Crystal & Symmetry & Method & DOS within ~0.4 eV of EF [states/eV per atom] \\
\hline
Sn2ZrHfAs2 & I-4m2 & OFR2 & 0.437 \\